First-principles data

Crystal & Symmetry & Case & Functional & Result \\
\hline
Ni8Si & I4/mmm, #139 & neutral silicon-on-nickel antisite defect (next to 10 Ni and 2 Si), 27-atom cell, Ni-rich & SevenNet-0 (machine-learned potential) & E_f 0.34 eV \\
Co2PtNi3 & Amm2 & - & EAM (force field) & bulk modulus B_0 190 GPa \\
Ba6PdAg5 & Cmmm & (010) surface, 16.7 Å film & DFT-r2SCAN & E_vac − E_F 2.30 eV \\
Rb2Ag2ZrSe2Te2 & C2, #5 & barium-for-rubidium substitution, 1 in 8 & DFT-r2SCAN & substitutional energy -0.08 eV \\
α-sodium bichromate & - & - & DFT-HSE06 & computed largest gap near E_F 4.206 eV; computed energy separation between the highest filled and lowest empty states 4.206 eV \\
Pt4CuAl7 & R3m, #160 & - & DFT-r2SCAN & near-Fermi-level density of states (DOS, window half-width ≈ 0.4 eV) 0.371 states/eV per atom \\
Ag3Cu & - & thin film exposing the (0001) face, about 9 Å thick, with Zn for the outermost Ag & DFT-HSE06 & near-Fermi-level density of states (DOS, window half-width ≈ 0.2 eV) 0.229 states/eV per atom \\
LaYNiCu(1 1 0) slab & F-43m, #216 & 9.8 Å film & MS1 & E_vac − E_F 2.73 eV \\
T′-La2CuO4 & I4/mmm & - & vdW-DF-C09 & near-Fermi-level density of states (DOS, window half-width ≈ 0.4 eV) 0.325 states/eV per atom \\
Ba2Bi(1 0 0) slab & I4/mmm, #139 & 7.8 Å film & DFT-PBEsol & near-Fermi-level density of states (DOS, window half-width ≈ 0.2 eV) 0.855 states/eV per atom \\
NaScS2(11-20) slab & R-3m, #166 & 5.6 Å film & HISS & ionisation energy 5.61 eV \\
Pd4CdGa & P1, #1 & - & DFT-HSE06 & volume 15.8 A^3/atom \\